- Ca₅Al₅Sn(0001) surface in P6̄m2: r2SCAN surface formation energy 0.6 J/m2
- Nb2CuAl3 in R-3m: r2SCAN+rVV10 calculated VBM–CBM gap 0.0 eV
- La₃Al₂ in Imm2: r2SCAN mass per unit volume 5.34 g/cm³, energy above the convex hull of competing phases 7 meV/atom, atomization energy per atom 4.17 eV atom⁻¹, DOS at the Fermi level 0.56 per eV per atom
- Sr₃LaMn₂O₈ in Amm2: r2SCAN bulk modulus B 144 GPa
- Sn₃GeO₈ in P3₂21: DD-RSH-CAM with spin-orbit coupling calculated VBM–CBM gap 5.7 eV
- Ca₃SnSe₄(001) surface in P4/mmm: r2SCAN+rVV10 surface formation energy 0.4 J/m2
- Hf₂SnC MAX phase in P6₃/mmc: r2SCAN volume 17 A^3/atom
- Hf4PdAg in P4/mmm: r2SCAN magnetic moment per atom 0.0 Bohr magnetons per atom